Calculated properties

[r2SCAN] TaPt8 in No. 139: real part ε_1 of the complex permittivity for 633 nm light = -6.4, imaginary permittivity ε″ at 633 nm = 26
[r2SCAN] VMnFeIr in No. 216: real part ε_1 of the complex permittivity for 633 nm light = -5.6, imaginary permittivity ε″ at 633 nm = 39
[r2SCAN] Cr2MnSnN in P4/mmm: real part ε_1 of the complex permittivity for 633 nm light = -0.17, imaginary permittivity ε″ at 633 nm = 18
[r2SCAN] CaPd2Zn10 in No. 69: real part ε_1 of the complex permittivity for 633 nm light = -19, imaginary permittivity ε″ at 633 nm = 13
[r2SCAN] YScPd6 in No. 123: real part ε_1 of the complex permittivity for 633 nm light = 21, imaginary permittivity ε″ at 633 nm = 17
[r2SCAN] Mg2NiZn3 in No. 166: real part ε_1 of the complex permittivity for 633 nm light = -5.2, imaginary permittivity ε″ at 633 nm = 25
[r2SCAN] Mg2Pt5B in I4mm: real part ε_1 of the complex permittivity for 633 nm light = -2.6, imaginary permittivity ε″ at 633 nm = 25
[r2SCAN] ordered Y2Mg0.5Zn0.5Ag in No. 166: real part ε_1 of the complex permittivity for 633 nm light = -1.5, imaginary permittivity ε″ at 633 nm = 12
[r2SCAN] YScAsSe in No. 160: real part ε_1 of the complex permittivity for 633 nm light = 5.1, imaginary permittivity ε″ at 633 nm = 5.1
[r2SCAN] CaIn6Ga in No. 123: real part ε_1 of the complex permittivity for 633 nm light = -35, imaginary permittivity ε″ at 633 nm = 19
[r2SCAN] FeAgZn4 in No. 123: real part ε_1 of the complex permittivity for 633 nm light = -9.1, imaginary permittivity ε″ at 633 nm = 20
[r2SCAN] Ca4Cu3Al in No. 25: real part ε_1 of the complex permittivity for 633 nm light = -9.3, imaginary permittivity ε″ at 633 nm = 8.7
[r2SCAN] Fe4NiRh5 in No. 123: real part ε_1 of the complex permittivity for 633 nm light = 4.0, imaginary permittivity ε″ at 633 nm = 30
[r2SCAN] Hf2V3Pt in No. 166: real part ε_1 of the complex permittivity for 633 nm light = -6.4, imaginary permittivity ε″ at 633 nm = 32
[r2SCAN] BaPt2Si2 in No. 15: real part ε_1 of the complex permittivity for 633 nm light = 2.5, imaginary permittivity ε″ at 633 nm = 16
[r2SCAN] La3Rh2Sn4 in No. 12: real part ε_1 of the complex permittivity for 633 nm light = 3.2, imaginary permittivity ε″ at 633 nm = 16
[r2SCAN] La3CO2 in No. 70: real part ε_1 of the complex permittivity for 633 nm light = 1.9, imaginary permittivity ε″ at 633 nm = 4.4
[r2SCAN] BaRh2AsP in No. 63: real part ε_1 of the complex permittivity for 633 nm light = 2.7, imaginary permittivity ε″ at 633 nm = 10
[r2SCAN] Ba2Pt3AuSi4 in P-4m2: real part ε_1 of the complex permittivity for 633 nm light = -5.9, imaginary permittivity ε″ at 633 nm = 14
[r2SCAN] ScZr2Al in No. 123: real part ε_1 of the complex permittivity for 633 nm light = -7.8, imaginary permittivity ε″ at 633 nm = 24
[r2SCAN] Ba2Pd17 in No. 166: real part ε_1 of the complex permittivity for 633 nm light = -7.7, imaginary permittivity ε″ at 633 nm = 18
[r2SCAN] In6SnBi in No. 123: real part ε_1 of the complex permittivity for 633 nm light = -34, imaginary permittivity ε″ at 633 nm = 21
[r2SCAN] ScMg3Zr3 in No. 176: real part ε_1 of the complex permittivity for 633 nm light = -0.47, imaginary permittivity ε″ at 633 nm = 26
[r2SCAN] Ta4NiIr in No. 97: real part ε_1 of the complex permittivity for 633 nm light = 1.5, imaginary permittivity ε″ at 633 nm = 27